DFT results

According to HSE, Al2Ru2La (I4/mmm) (remark: without LO-TO splitting) has a highest-frequency Γ mode without LO–TO splitting of 363 1/cm.

At the vdW-DF-cx level, SnAl3Pd2 (Pn-3m) (remark: doubtful: it includes the strain energy of another functional's geometry) shows a mixing energy relative to PdAl2 and PdSn2 in the Fm-3m structure of 20.70 meV per atom.

According to TASK, ZrSi2C3 (Imm2) has a calculated VBM–CBM gap of 0.80 eV.

According to r²SCAN, RbAgS (P-6m2) has a lowest zone-center optical phonon frequency (negative if imaginary) of 78.18 1/cm.